Calculated properties

amorphous SiO2 surface with an OH density of 4.1 nm⁻², reaction O-H* + Ru(chd)(CO)3 → O-Ru(CO)3(chd·H)* (Ru(chd)(CO)3 = tricarbonyl(1,3-cyclohexadiene)ruthenium) at a full inhibitor layer of trimethoxy(propyl)silane (bound by Si(nPr)(OMe)3 + H* → SiC5H13O2* + CH4O; 2.8 per nm²), less one molecule per cell,, 1.45 nm² cell, gas at 10 Pa
functional: transition-state theory on HSE06-D3(BJ)//r²SCAN+rVV10
remark: not checked against measurements; one patch of a glass that a learned potential made; the product can fall back, so it assumes a further step that takes 1 s; the slab has a lower form; with estimated vibrations
log10 of the net rate per site in s⁻¹, ignoring competing reactions (150 °C): -26.7
log10 of the net rate per site in s⁻¹, ignoring competing reactions (250 °C): -24.5
log10 of the net rate per site in s⁻¹, ignoring competing reactions (350 °C): -23.1